compound  symmetry  case  functional  formation energy with Fermi level in mid gap [eV]
Te<sub>2</sub>Se  P6<sub>3</sub>mc, no. 186  substitutional S impurity at the Se site, under the most favorable growth conditions for the defect  r2SCAN+rVV10 with HSE06 band edges  0.12